Task: estimate the ωB97M-V/SMD//B3LYP-D4 result for H3PO4 attack on a Sc(OH)2(H2O)-NHSc(OH)2(H2O) cluster representing ScN with Sc–N bond rupture in aqueous medium (3 further explicit waters, etchant at 1 mol/L, a path on which the metal first binds the new group) (remark: this method missed its lab check; no saddle was found, so a constrained structure stands in for it; includes the metal's uptake of water; the metal may hold too few waters; forms with a further bridge, which can be much lower, were left out).
Answer: electronic energy change from the separated reactants to transition state 3 (Sc-N bond dissociation) -173.3 kJ/mol

Q: What does r2SCAN with HSE06 band edges + a polaron self-interaction correction give for F on the O site in ferroelectric LiNbO3 (in the growth that favours it most, with chemical potentials relative to the elements of -4.34 eV for F and -3.56 eV for O) (remark: not checked against measurements)?
A: The defect formation energy at the valence band maximum (q = 0) is 0.76 eV.

Task: estimate the r2SCAN+rVV10//rev-vdW-DF2 result for MoO(OH)Cl2* → MoOCl2* + OH* on Mo(111) (remark: the same calculation in rev-vdW-DF2 missed its lab check).
Answer: Ea from the adsorbed reactant 0.52 eV

Q: What does ωB97M-V/SMD//B3LYP-D4 give for the aqueous reaction HF + Si(OH)2(NHSiH3)2 → SiH3(NH2) + SiF(OH)2(NHSiH3) (undissociated molecules at 1 mol/L in pure water, no explicit solvent) (remark: checked against only a few measurements; the continuum hydrates HF too weakly)?
A: The free-energy change ΔG from reactants to products at 25 °C is -71.8 kJ/mol and the electronic energy of reaction is -66.3 kJ/mol.

Q: What does r2SCAN+rVV10 give for a vacuum-separated HfO2 (111) slab containing 5 cation layers and constructed from the monoclinic structure (space group P21/c) (with 4 H2O taken up on each face per 49 Å² cell) (remark: this method missed its lab check)?
A: The specific surface energy (mean of both faces, relative to the crystal and free H2O at 0 K) is -0.16 J/m^2 and the reaction energy per H2O taken up by the bare film (negative if exothermic) is -1.430 eV.

Task: estimate the r2SCAN+rVV10 result for SiCl2 on Si(100)-(2×1) with each dimer atom capped by a single Cl (coverage 0.85 per nm², reacted: SiCl3 (with Cl from the surface, on Si)) (remark: not checked against measurements; other products may be lower).
Answer: reactive adsorption energy E_ads vs. gas-phase adsorbate (more negative = stronger binding) -1.68 eV

Q: What does r2SCAN give for an O atom (bonded to 3 In and 1 Ga at 2.05 to 2.16 Å) in non-crystalline In–Ga–Zn oxide with [In]:[Ga]:[Zn] = 2:1:2 (defect-free, quenched sample 4) (remark: such values missed their lab check; a learned potential made the glass)?
A: The nuclear quadrupole coupling constant C_Q of ¹⁷O is -2.64 MHz and the electric field gradient asymmetry parameter is 0.87.

Task: estimate the optB88-vdW//rev-vdW-DF2 result for the reaction TiCpN* + H* → TiN* + CpH* on N/Ti-terminated TiN(100) (remark: this method puts whole depositions too far uphill).
Answer: reaction energy for separately adsorbed reactants and products 1.77 eV

Task: estimate the r2SCAN+rVV10 result for the reaction O-Hf(NEtMe)3* + H2 → O-HfH(NEtMe)2* + HNEtMe (co-reactant's ligand exchange; following O-H* + Hf(NEtMe)4 → O-Hf(NEtMe)3* + HNEtMe; the grafted Hf is bonded to one O and one OH of the surface) on hydroxylated α-cristobalite SiO2(101) with 4.9 single silanols per nm² (1.63 nm² cell).
Answer: ZPE(TS) − ZPE(adsorbed state) 0.07 eV, zero-point energy correction to the transition-state energy relative to the separated reactants 0.13 eV, ΔE_ZPE of adsorption, prior to reaction 0.07 eV and ZPE contribution to the overall reaction energy, with reactants and products both at infinite separation 0.19 eV

Task: estimate the transition-state theory on r2SCAN+rVV10 (no better than guessing on published processes) result for the initial uptake of MoO2Br2 after the inhibitor (dimethylamino)trimethylsilane (100 Pa; a full layer wherever it stays) on bare Mo(110) versus amorphous Si3N4 with 4.3 NH2 and 4.3 NH per nm² (precursor at 10 Pa) (remark: this method missed its lab check on sticking probabilities; first steps on ideal surfaces, not a film's selectivity; one patch of a glass that a learned potential made; the slab has a lower form; this approach missed its lab check on selectivity; uptake on Mo(110) may be too high).
Answer: log10 of the ratio of the uptake rate on Mo(110) to that on Si3N4 at 250 °C 0.0, log10 of the ratio of the uptake rate on Mo(110) to that on Si3N4 at 400 °C 0.0 and log10 of the ratio of the uptake rate on Mo(110) to that on Si3N4 at 550 °C 0.2

Q: What does DD-RSH-CAM give for W on the Li site in ferroelectric LiTaO3 (remark: spin-orbit coupling matters here, and is left out; less sure for a partly filled d or f shell; an unsure finite-size correction)?
A: The (5+/4+) transition level above the valence band is 3.78 eV and the (5+/4+) transition level below the conduction band is 2.84 eV.

Task: estimate the HSE06-D3(BJ)//r2SCAN+rVV10 result for the reaction AlCl3(g) → AlCl2* + Cl* (dissociative adsorption; AlCl2 goes to the C atom and Cl to the Si atom) at an atom of a step's edge and the lower terrace's nearest (bare Si and bare C) on 4H-SiC(000-1) with single-bilayer steps and hydrogen passivation everywhere but the reaction site (2.62 nm² cell) (remark: not checked against measurements).
Answer: pre-reaction adsorption energy, negative when bound -4.01 eV

Q: What does ωB97M-V//ωB97X-D3(BJ) give for the gas-phase dissociation AlH2(NH3)⁺ → AlH(NH3) + H⁺ (remark: not checked against measurements)?
A: The ΔE_diss(0 K) is 10.44 eV.

Q: What does r2SCAN+rVV10 give for the reaction Ru(dmbd)(CO)3 → C9H9O3Ru* + H* (dissociative adsorption; dmbd = 2,3-dimethylbutadiene) on Pt(111), with a quarter layer of O in fcc hollows (2×2) (1.07 nm² cell) (remark: its electronic state is in doubt)?
A: The transition-state interatomic distance of the H–C bond broken in the reaction is 2.04 Å and the minimum possible magnitude of the imaginary frequency at the saddle point is 595 cm-1.

Task: estimate the ωB97M-V/C-PCM//B3LYP-D4 result for the Si-N cleavage reaction in silicon nitride wet etching by aqueous HF2⁻ (model cluster Si(NH2)F2-NH2) (3 further explicit waters, etchant at 1 mol/L, associative path) (remark: this method missed its lab check; ωB97M-V's Si-N barriers are far below those from measured etch rates).
Answer: activation free energy at 25 °C (largest rise from the reactants or any earlier minimum) 45.7 kJ/mol and log10(k_Eyring/s⁻¹) per bond at 25 °C with 1 mol/L etchant 4.8

Q: What does rev-vdW-DF2 give for H loss from cyclo[CCHCHCHCH]* to the surface, giving cyclo[CCCHCHCH]* + H*, on Ru(10-11)?
A: The C-H bond length in the transition state (breaking bond) is 1.65 Å, the magnitude of the imaginary vibrational wavenumber at the saddle point, slab kept rigid is 863 cm-1, the transition-state net Bader charge of the adsorbate is -0.78 e and the ZPE correction to the forward barrier is -0.14 eV.

Q: What does r2SCAN+rVV10 give for a polar o-phase (Pca21) Hf0.5Zr0.5O2 (110) film with 3 layers of metal ions and vacuum on both sides (polar axis c, Hf and Zr in alternate planes, bare) (remark: not checked against measurements; it may have no barrier to the lower form; only metastable)?
A: The longitudinal surface stress along the 5.06 Å edge of the surface cell (negative if compressive) is -1.58 N/m, the in-plane surface stress normal to the 5.06 Å lattice vector (positive = tensile) is 3.70 N/m and the absolute in-plane shear surface stress parallel to the 5.06 Å cell edge is 0.59 N/m.

Q: What does r2SCAN+rVV10 give for the reaction BuSH → SBu* + H* (by S-H scission; BuSH = butanethiol) on OH-terminated a-WO3 (4.1 OH/nm²) as a model for tungsten native oxide (1.46 nm² cell) (remark: one patch of a glass that a learned potential made)?
A: The dTS(H–O) of the bond formed in the reaction is 1.26 Å, the dTS(S–W) of the bond formed in the reaction is 2.56 Å, the S–H separation at the saddle point for the bond that breaks is 1.57 Å and the lower bound on the saddle-point imaginary frequency is 911 cm-1.

Task: estimate the HSE06 on r2SCAN geometries result for an In atom (bonded to 6 O; 2.75 Å from the defect) at interstitial H (charge -1; as a hydroxyl; nearest metals Ga at 2.4 Å, In at 2.4 Å, Zn at 2.6 Å, In at 2.8 Å and In at 3.1 Å) in non-crystalline In–Ga–Zn oxide with [In]:[Ga]:[Zn] = 10:1:1 (remark: such values missed their lab check, which had only other elements; a learned potential made the glass; metals trap two of the electrons, and in HSE06 such forms are almost never as stable as charge +1; includes a lasting rearrangement of the glass).
Answer: ¹¹⁵In quadrupole coupling C_Q (eQV_zz/h) 267 MHz

Task: estimate the B3LYP-D4/C-PCM result for the second transition state for cleavage of the Si-N bond in the silicon nitride cluster model Si(NH2)2(OH)-NHSiH3 by aqueous HF2⁻ (3 further explicit waters, etchant at 1 mol/L, associative path; at this point: H transfer).
Answer: d(Si–N) for the bond to the leaving group 1.905 Å and magnitude of the imaginary frequency ν‡ 699 cm-1

Task: estimate the HSE06 on r2SCAN geometries result for an O atom (bonded to 4 In; to 3 In without the defect; 2.89 Å from the defect) at interstitial H (charge -1; as H on metal; nearest metals In at 1.7 Å, In at 2.0 Å, In at 3.0 Å, In at 3.1 Å and In at 3.1 Å) in amorphous In2O3 (a-In2O3) (remark: such values missed their lab check; a learned potential made the glass; usually not the lowest form at this charge; includes a lasting rearrangement of the glass; the sign means little, as η is near 1).
Answer: nuclear quadrupole coupling constant C_Q of ¹⁷O -2.12 MHz

Q: What does HSE06-D3(BJ)//r2SCAN+rVV10 give for the reaction AsH3(g) → AsH2* + H* (dissociative adsorption; AsH2 goes to the Si atom and H to the P atom) at the two atoms of one dimer (bare Si and bare P) on clean Si(001)-2×1 (2.36 nm² cell) (remark: not checked against measurements; its electronic state is in doubt)?
A: The overall reaction energy, from the separated reactants to the product is -1.74 eV.

Q: What does r2SCAN-D4//rev-vdW-DF2 give for solid Ga2(OtBu)6 (molecular crystal, space group P-1, 1 formula unit per primitive cell, hypothetical packing copied from the In analogue, an ordered model of a disordered crystal) (remark: the same calculation in rev-vdW-DF2 missed its lab check on differences between like compounds; melting and decomposition are ignored; this method overstates metal-organics' vapor pressures, on average over tenfold)?
A: The decimal logarithm of the saturated vapour pressure in Pa at 25 °C is -2.7, the decimal logarithm of the saturated vapour pressure in Pa at 125 °C is 2.5, the decimal logarithm of the saturated vapour pressure in Pa at 175 °C is 4.3, the decimal logarithm of the saturated vapour pressure in Pa at 225 °C is 5.6 and the sublimation point at 1 Torr is 388 K.

Q: What does PBE0-D3(BJ)//ωB97X-D3(BJ) give for the gas-phase EI fragmentation pathway SiH2(AsH3) + e⁻ → [SiH2]⁺ + AsH3 + 2e⁻ (remark: not checked against measurements)?
A: The thermochemical reaction threshold ΔE(0 K) is 9.91 eV.